formula, space group, theory, result
Ti2Pd8Au, "C2/m, No. 12", r2SCAN, ε2 at 3 eV excluding the intraband (Drude) term 17; ε2 at 5 eV excluding the intraband (Drude) term 6.4
K2CaMgBi2, "P-4m2, No. 115", r²SCAN+rVV10, mh (∥ ab) 1.0 m_0
LiI·H2O, "Pmma, No. 51", r²SCAN+rVV10, modulus of the oxygen nuclear quadrupole coupling e²Qq/h 8.69 MHz; frequency of the uppermost O NQR line 2.39 MHz; principal EFG component Vzz at the H site 3.74 ×10²¹ V/m²; asymmetry parameter of the electric field gradient at H 0.12; modulus of the hydrogen nuclear quadrupole coupling e²Qq/h 0.259 MHz; frequency of the uppermost H NQR line 0.202 MHz
CdHClF2, "P21/m, No. 11", r²SCAN+rVV10, heat of formation -1.82 eV atom⁻¹